Formula & Symmetry & Theory & Result \\
\hline
AsN$_{2}$SnZr$_{4}$ & P$\bar{6}$m2 & r2SCAN meta-GGA & C11 251 GPa; C12 101 GPa; C13 114 GPa; C33 287 GPa; C44 113 GPa \\
IrPd$_{2}$Sc$_{3}$Sn$_{3}$ & P$\bar{6}$2m & r2SCAN meta-GGA & C11 210 GPa; C12 95.2 GPa; C13 95.6 GPa; C33 130 GPa; C44 61.1 GPa \\
BaIn$_{6}$O$_{12}$Sr$_{2}$ & P$\bar{6}$ & r2SCAN meta-GGA & C11 214 GPa; C12 99.0 GPa; C13 96.3 GPa; C33 282 GPa; C44 64.0 GPa \\
KNbNd$_{2}$O$_{6}$ & C2/m & r2SCAN meta-GGA & C46 -2.1 GPa \\
Br$_{7}$Hg$_{3}$Rb & C2/m & r2SCAN+rVV10 & C46 -1.2 GPa \\
Co$_{3}$F$_{5}$O & P$\bar{1}$ & r2SCAN+U & C44 43.4 GPa; C55 52.5 GPa; C66 72.2 GPa; C14 8.1 GPa; C15 -21.8 GPa; C16 -1.6 GPa \\
Mn3O4 & I41/a & r2SCAN+U & C11 224 GPa; C12 107 GPa; C13 141 GPa; C33 218 GPa; C44 74.3 GPa; C66 36.6 GPa \\
As$_{3}$Ba$_{6}$P & P2$_{1}$/c & r2SCAN+rVV10 & C44 10.9 GPa; C55 0.9 GPa; C66 12.5 GPa; C15 -0.5 GPa; C25 0.9 GPa; C35 -0.8 GPa \\